Computed values

- reaction Ir(CH2CHCH2)* → Ir(CH2CHCH)* + H* on Si-terminated IrSi(011) (axes b < a < c) precovered with 2.5 Cl per nm², supercell area of 1.57 nm²: RPBE//rev-vdW-DF2 (remark: this method puts whole depositions too far uphill) reaction energy (each species adsorbed separately) 0.86 eV
- a-InGaZnO4, reaction Zn-O + CH3OH → Zn-OCH3 + H-O of one molecule with one Zn-O bond, lowest among the bonds of this kind examined: PBE0-D3(BJ) on r2SCAN+rVV10 geometries (remark: the same calculation in r2SCAN+rVV10 missed its lab check on reaction energies; a learned potential made the glass; the search is unsure in glasses with a metal; the attacked bond doesn't fully break) reaction energy (from the free gas and the empty glass, negative if favourable) 0.31 eV